compound	case	functional	remark	coverage-induced change in adsorption energy from the clean surface (positive if weaker) [eV]
MoF5 adsorbed on Mo(110) precovered with 14.3 Zn per nm²	1.12 nm² cell	r2SCAN+rVV10//rev-vdW-DF2	the same calculation in rev-vdW-DF2 missed its lab check on clean surfaces; an adsorbed state may be short-lived; it may split as it lands	2.55
Ni(dmap) adsorbed on Ni/Si-terminated NiSi(111) precovered with 10.4 O per nm²	1.54 nm² cell, dmap: 1-dimethylamino-2-propoxide	rev-vdW-DF2	this method missed its lab check on clean surfaces; the surface itself rearranges; the layer rearranges into a lower form than its reference; the layer has a lower arrangement that the search missed; may include a further rebuilding of the surface; the clean surface's cell may differ in width; it binds differently on the clean surface	0.14
COOH adsorbed on the (10-15) surface of ruthenium precovered with 1.2 dmbd per nm²	1.69 nm² cell, dmbd: 2,3-dimethylbutadiene	rev-vdW-DF2	this method missed its lab check on clean surfaces; the clean surface's cell may differ in width	-0.06
COOH adsorbed on Rh(111) precovered with 1.9 (EtCp) per nm²	1.57 nm² cell	rev-vdW-DF2	this method missed its lab check on clean surfaces; the clean surface's cell may differ in width	-0.05
NO* on hfac-precovered Ir(111) (1.9 hfac/nm²)	1.61 nm² cell, hfac: hexafluoroacetylacetonate	optB88-vdW//rev-vdW-DF2	the same calculation in rev-vdW-DF2 missed its lab check on clean surfaces; the clean surface's cell may differ in width	0.11